First-principles data

We ran r2SCAN meta-GGA on MgInAs(10$\bar{2}$) (P2$_{1}$/m) and found that its surface energy is 0.46 J m-2.
When Y$_{8}$PdIn$_{7}$O$_{24}$(111) (P$\bar{1}$) is calculated with r2SCAN meta-GGA (remark: may be polar), the surface energy is 1.30 J m-2.
We ran r2SCAN meta-GGA on CsPd$_{2}$Rh$_{2}$O$_{8}$(001) (C2/m) and found that its surface energy is 0.79 J m-2.
When Tl$_{2}$O(01$\bar{1}$3) (P$\bar{3}$m1) is calculated with r2SCAN+rVV10, the surface energy is 0.30 J m-2.
When Cs$_{4}$Au$_{3}$(01$\bar{1}$5) (R$\bar{3}$m) is calculated with r2SCAN+rVV10, the surface energy is 0.18 J m-2.
When the (13-1) surface of NaSn2O3(OH)3 (Cm) is calculated with r2SCAN+rVV10, the surface energy is 0.99 J m-2.
When In$_{3}$AsSe$_{3}$(31$\bar{1}$) (Cm) is calculated with r2SCAN+rVV10, the surface energy is 0.55 J m-2.
When Ti$_{10}$Ge$_{5}$N$_{18}$(001) (Cm) is calculated with r2SCAN meta-GGA, the surface energy is 0.07 J m-2.
We ran r2SCAN meta-GGA on B1 HfC(100) and found that its surface energy is 1.86 J m-2. In experiments on HfC (phase not stated), the mean surface energy is 1.825 J/m² (1773 K, multiphase equilibrium).
We ran r2SCAN meta-GGA on the (011) surface of GaAl2BO6 (Pnma) and found that its surface energy is 1.77 J m-2.
We ran r2SCAN meta-GGA on Zr$_{5}$Pt$_{2}$In$_{4}$(210) (Pbam) and found that its surface energy is 1.52 J m-2.
When V$_{4}$Au$_{2}$C$_{3}$(0001) (R$\bar{3}$m) is calculated with r2SCAN meta-GGA, the surface energy is 0.79 J m-2.
When ScTi$_{6}$C$_{3}$O$_{6}$(2$\bar{1}$$\bar{1}$2) (P$\bar{3}$1m) is calculated with r2SCAN meta-GGA, the surface energy is 1.23 J m-2.
When Pr$_{3}$Ru$_{4}$Ge$_{13}$(100) (Pm$\bar{3}$n) is calculated with r2SCAN meta-GGA, the surface energy is 1.13 J m-2.
We ran r2SCAN meta-GGA on Y$_{15}$Ga$_{3}$TeS$_{11}$(122) (P1) and found that its surface energy is 0.80 J m-2.
When the (110) surface of orthorhombic ZnGeN2 (Pna21) is calculated with r2SCAN meta-GGA, the surface energy is 1.80 J m-2.